Simulation summary

Al-substituted beta-Ga₂O₃ (C2/m, Ga-site fraction 2.5%, dopant concentration 9.5×10²⁰ cm⁻³), ordered neutral dopants, site CN = 6 (O neighbors), undoped-host lattice (r2SCAN), site sym. m, w/o SOC by LAK on r²SCAN geometries (remark: not checked against measurements; another form is close in energy, and other methods may prefer it) -> Ω_cell × rms electron–dopant matrix element M_kk′ for k and k′ 0.67 Å⁻¹ apart at 1.19 eV from the band edge 25 eV Å³
clean Si(001)-2×1, reaction In (adatom) + Si (top layer) → In (top layer) + Si (adatom) (incorporation of an adatom), 2.36 nm² cell by rev-vdW-DF2//r²SCAN+rVV10 (remark: not checked against measurements; includes a change in the dimers' buckling and spins; includes a rearrangement of the surface) -> incorporation energy (negative if favorable) 0.85 eV
bare Co(0001), MoO2Cl2 adsorbed on a full inhibitor layer of ethanol (bound by EtOH → C2H5O* + ½ H2; 5.4 per nm²), 1.47 nm² cell by r²SCAN+rVV10 (remark: it binds more strongly between the inhibitors; the adsorbed precursor is ionized, so this holds only at about one per cell) -> d(Mo_mol···H_inh), shortest 3.10 Å, height of the precursor's Mo relative to the undisturbed layer's topmost non-H atom 2.5 Å, net charge of the adsorbed molecule by Bader charge analysis -0.50 e
alpha-alumina in R3̄c, #167, missing Al atom (VAl), charge +2, spin 3/2, about C1 symmetry, nucleus: Al with 6 O at 1.82 to 2.00 Å, 3.49 Å from the atom with the most spin by DFT-HSE06 (remark: a lower, rearranged state exists; the state is in doubt) -> local spin population from Voronoi analysis -0.008 electrons, s-projected spin magnetization within the atom's PAW sphere -0.003 electrons, site-projected net spin of p character (PAW sphere) -0.005 electrons, d contribution to the site's PAW-sphere spin magnetisation -0.001 electrons
zinc-blende ZnTe, Cu interstitial (Cuᵢ) by r²SCAN+rVV10 with HSE06 band edges (remark: a lower state may be missing; a further charge may be stable) -> highest stable charge state 1 e
otherwise H-terminated 4H-SiC(112̄0), band of the Si-H stretch of SiH bonded to three C (the higher in wavenumber of 2 such; 2 modes per cell) at the reacting site before the step SiH4(g) → SiH3* + H* (at two bonded surface atoms (bare Si and bare C)), 1.1 nm² per periodic cell by rev-vdW-DF2 -> harmonic band position averaged over modes with intensities as weights 2130 1/cm
gas-phase reaction WMe6 + H2O → WMe5(OH) + CH4 by transition-state theory on CCSD(T)//PBE0-D3(BJ) (remark: not checked against measurements; the barrier from the reactants' complex may be much higher) -> common logarithm of the pseudo-unimolecular rate constant in s⁻¹ at 200 °C with the co-reactant at 100 Pa -3.3, common logarithm of the pseudo-unimolecular rate constant in s⁻¹ at 300 °C with the co-reactant at 100 Pa -2.4, common logarithm of the pseudo-unimolecular rate constant in s⁻¹ at 400 °C with the co-reactant at 100 Pa -1.8
the first transition state in the aqueous cleavage of the Ge-Ge bond of GeH2(OH)-GeH3 (a cluster model of germanium) by water, 3 further explicit waters, in pure water, direct path with no adduct; at this point: Ge-O forms, Ge-Ge breaks and H transfer by ωB97M-V/SMD//B3LYP-D4 -> WBI(Ge–Ge_leaving) 0.14, central Ge atomic charge (IAO) 1.14 e, leaving-germanium IAO charge -0.40 e, Wiberg index for the partially formed Ge-O bond 0.68
the gas-phase dissociation B(GeH3)Cl2 → B(GeH3)Cl + Cl by CCSD(T)//ωB97X-D3(BJ) (remark: not checked against measurements) -> energy required to break the bond at T = 0 K 5.05 eV
interstitial H in amorphous In-Ga-Zn oxide (In:Ga:Zn = 1:1:2), 162-atom sample no. 7 by DFT-r2SCAN (remark: a learned potential made the glass; the activation energy is too high, to judge by measurements; corrected for the glass's own relaxation) -> E_m (long-range, from the deepest site), q = +1 1.25 eV
Rh(acac)(cod) adsorbed on Rh(211), acac: acetylacetonate, cod: 1,5-cyclooctadiene by detailed balance with unit sticking on optB88-vdW//rev-vdW-DF2 (remark: the same calculation in rev-vdW-DF2 missed its lab check on binding energies) -> base-10 logarithm of the desorption rate constant in s⁻¹ at 200 °C -12.7, base-10 logarithm of the desorption rate constant in s⁻¹ at 300 °C -7.1, base-10 logarithm of the desorption rate constant in s⁻¹ at 400 °C -3.1
vapor-phase exchange reaction of Si(CH₃)₃(N(CH₃)₂) with AlCl₃ producing SiCl(CH₃)₂(N(CH₃)₂) and Al(CH₃)Cl₂ by ωB97X-D3(BJ) -> length of the first reactant's silicon–carbon bond undergoing reaction 1.87 Å, first-reactant Mayer bond order for the Si–C bond that undergoes reaction 1.13, Si Hirshfeld charge (first reactant) 0.41 e, length of the reacting Al–Cl bond in the second reactant 2.07 Å, Al-Cl Mayer BO (reacting bond, reactant 2) 1.27, Hirshfeld atomic charge q(Al) in the second reactant 0.54 e